DFT results

rhombohedral Ga2ScAlO6 [R3] by DFT (PBE) → bulk modulus K 192 GPa